formula, symmetry, method, remark, result
orthorhombic CsCoCl3·2H2O, Pcca, r²SCAN+U, -, "electrons per atom (filled shells, Cs 5p) 6.0; band centre from the valence band top (filled shells, Cs 5p) -6.35 eV; electrons per atom (filled shells, Co 3d) 7.2; band centre from the valence band top (filled shells, Co 3d) -2.42 eV; electrons per atom (filled shells, O 2p) 5.0; band centre from the valence band top (filled shells, O 2p) -4.64 eV"
orthorhombic CsEr2Cu3S5, Cmcm, r²SCAN shifted to the HSE06 gap, 4f levels left out, calculated onset above band gap 0.35 eV; onset of direct absorption at 10 per μm 3.13 eV; direct absorption at 589 nm 0.00 per μm; efficiency of an ideal solar cell 0.5 μm thick by direct absorption 7.8 %
rhombohedral La8Bi3AsTe4, R-3m, r²SCAN+rVV10, -, "electrons per atom (filled shells, La 5d) 2.1; electrons per atom (filled shells, La 4f) 0.2; band centre from the Fermi level (filled shells, La 4f) -1.99 eV; electrons per atom (filled shells, Bi 6s) 1.5; band centre from the Fermi level (filled shells, Bi 6s) -10.88 eV; electrons per atom (filled shells, Bi 6p) 3.7"
rhombohedral Sc3WRu4, R-3m, r2SCAN, -, permittivity at 633 nm (ε1) 8.1; permittivity at 633 nm (ε2) 31
monoclinic BaCuBSe3, C2/m, r²SCAN+rVV10, -, electron mass (along b) 0.22 m_e; electron mass (at 2° from the normal to the bc plane) 1.0 m_e; electron mass (at 2° from c) 1.2 m_e
tetragonal YMg4Pt2, P42/mnm, r2SCAN, -, reflectance (450 nm) 60 %; reflectance (550 nm) 66 %; reflectance (633 nm) 62 %; reflectance (650 nm) 63 %
trigonal Cs3AgCo2Br8, P-3m1, r²SCAN+U+rVV10 shifted to the HSE06 gap, -, onset of direct absorption at 1 per μm 3.92 eV; calculated onset above band gap 0.40 eV; onset of direct absorption at 10 per μm 4.25 eV; direct absorption at 589 nm 0.00 per μm; efficiency of an ideal solar cell 0.5 μm thick by direct absorption 0.3 %
tetragonal TiCo4Ge6, I-42m, r2SCAN, -, interband ε2 (3 eV) 18; interband ε2 (5 eV) 15
In3PuBr6, P21/c, r²SCAN+U, -, calculated least direct gap 1.73 eV; calculated band gap with spin-orbit coupling 1.71 eV
Rh2NiGa, P4/mmm, r2SCAN, -, mean Bader charge (Rh) -0.46 e; mean Bader charge (Ni) 0.26 e; mean Bader charge (Ga) 0.66 e
orthorhombic Gd2PuO6, Immm, r²SCAN+U, -, "electrons per atom (filled shells, Gd 5d) 1.1; band centre from the valence band top (filled shells, Gd 5d) -3.21 eV; electrons per atom (filled shells, Gd 4f) 7.1; band centre from the valence band top (filled shells, Gd 4f) -2.59 eV; electrons per atom (filled shells, Pu 6d) 1.4; band centre from the valence band top (filled shells, Pu 6d) -3.93 eV"
monoclinic Sr2ScWO6, P21/c, r²SCAN+U shifted to the HSE06 gap, -, calculated onset above band gap 0.42 eV; onset of direct absorption at 10 per μm 1.64 eV; efficiency of an ideal solar cell 0.5 μm thick by direct absorption 18.9 %
monoclinic Tl3Ho2ScSe6, C2/m, r²SCAN+rVV10, -, distance to the next valence band 0.98 eV
Na2PbUO6, R3, r2SCAN, -, electron density of states mass 2.2 m_e; effective density of conduction states at 300 K 8.4e+19 per cm³; distance to the next conduction band 0.15 eV; hole mass 1.1 m_e; hole density of states mass 3.3 m_e; effective density of valence states at 300 K 1.5e+20 per cm³
orthorhombic MgHgPtO4, Imma, r2SCAN, -, nearest neighbours (Pt–O) 2.03 Å; nearest neighbours (Mg–O) 2.05 Å; nearest neighbours (Hg–O) 2.14 Å
Rb2CN2, C2/m, r2SCAN, -, mean electron effective mass 0.61 m_e
YHIBr, R3m, r²SCAN+rVV10, -, distance to the next valence band 0.05 eV
orthorhombic Mg2AgAl, Pmmm, r2SCAN, -, colour CIELAB (L*) 94; colour CIELAB (a*) -2; colour CIELAB (b*) 2; colour CIELAB (C*) 3
C17H19N, P-1, r²SCAN+rVV10, -, formation energy -0.1 eV/atom
monoclinic Tl2U2HfSe6, C2/m, r²SCAN+rVV10, -, formation energy -1.3 eV/atom
monoclinic CaAg2Au8, C2/m, r2SCAN, -, mean Bader charge (Ca) 1.41 e; mean Bader charge (Ag) 0.26 e; mean Bader charge (Au) -0.24 e
monoclinic NiZnBi, P21/m, r2SCAN, -, plasma frequency 4.69 eV; rms Fermi velocity 6.92 ×10⁵ m/s; resistivity times mean free path 16.1 ×10⁻¹⁶ Ω m²; lowest plasma frequency 3.74 eV; highest plasma frequency 5.20 eV; resistivity times mean free path along best axis 13.0 ×10⁻¹⁶ Ω m²
tetragonal Sc5Ni4Au, P4/mmm, r2SCAN, -, nearest neighbours (Sc–Ni) 2.73 Å; nearest neighbours (Sc–Au) 2.92 Å
cubic Ra2CoMoO6, Fm-3m, r²SCAN+U, -, field gradient Vzz (Mo) -0.079 ×10²¹ V/m²; field gradient's asymmetry (Mo) 0.76; quadrupole coupling size (Mo) 0.042 MHz; highest NQR line (Mo) 0.012 MHz; field gradient Vzz (O) 3.59 ×10²¹ V/m²; field gradient's asymmetry (O) 0.08